Sn_Zn near the a-Al2O3/a-InGaZn4O7 interface, 2.7 Å into the amorphous InGaZn4O7 from interface 2, at a site bonded to 4 O | HSE06 hybrid DFT (remark: one site in one model; one charge is only metastable; the glass itself may hold the carrier; this method missed its lab check) | +2/+1 trap level above the valence band edge of amorphous InGaZn4O7 3.13 eV | (+2/+1) charge transition level below the CBM of amorphous InGaZn4O7 -0.66 eV | +2/+1 trap level above the valence band edge of amorphous Al2O3 3.31 eV | (+2/+1) charge transition level below the CBM of amorphous Al2O3 2.13 eV